P at the Σ5 symmetric tilt grain boundary on the (310) plane with [001] tilt axis in fcc Cu, ground-state interstitial site, Γ = 1/0.81 atoms/nm² by r²SCAN (remark: this method missed its lab check) → ΔE_seg (bulk Cu substitutional reference, negative = exothermic segregation) -0.66 eV